When orthorhombic NiAg8In5 (Amm2) is calculated with PET-OMat-S (machine-learned potential), the formation energy from the elements is -0.01 eV per atom.

When orthorhombic Sr3Mg3In8 (Immm) is calculated with r2SCAN+SOC (remark: doubtful: it includes the strain energy of another functional's geometry), the formation energy from the elements is -0.44 eV per atom.